First-principles data

NaCa2ScSb2N6 in C2/m, monoclinic by r2SCAN+rVV10 -> formation energy -0.76 eV atom⁻¹